Calculated properties

With r2SCAN+rVV10//rev-vdW-DF2, we obtain for CH$_{2}$C* → CH$_{2}$* + C* on the Si-terminated C49-TiSi$_{2}$(021) surface (a < c < b) (remark: not checked against measurements) a reaction energy (each species adsorbed separately) of -0.40 eV.

With RPBE//rev-vdW-DF2, we obtain for CO$_{2}$(ads) → CO(ads) + O(ads) on NiAl(110) with mixed Al/Ni termination (remark: not checked against measurements) a reaction energy (each species adsorbed separately) of -0.76 eV.